Calculated properties

1. gaseous SiCl2(NCMe), name: (acetonitrile)dichlorosilicon: G0W0@ωB97X-D3(BJ)//ωB97X-D3(BJ) (remark: not checked against measurements) binding energy of occupied level 12 (counted from the highest, with levels of like energy grouped) 23.8 eV, binding energy of occupied level 13 (counted from the highest, with levels of like energy grouped) 24.5 eV, binding energy of occupied level 14 (counted from the highest, with levels of like energy grouped) 26.4 eV, binding energy of occupied level 15 (counted from the highest, with levels of like energy grouped) 30.7 eV
2. gaseous isoprene, name: 2-methyl-1,3-butadiene: G0W0@ωB97X-D3(BJ)//ωB97X-D3(BJ) (remark: not checked against measurements) binding energy of occupied level 12 (counted from the highest, with levels of like energy grouped) 22.4 eV, binding energy of occupied level 13 (counted from the highest, with levels of like energy grouped) 23.7 eV, binding energy of occupied level 14 (counted from the highest, with levels of like energy grouped) 25.8 eV